crystal & space group & system & functional & surface energy [J/m2] \\
\hline
CdGa2SiAs4 & I-42m & (102) surface & r²SCAN+rVV10 & 0.80 \\
CdZnP$_4$(110) surface & C2 & - & r2SCAN meta-GGA & 0.48 \\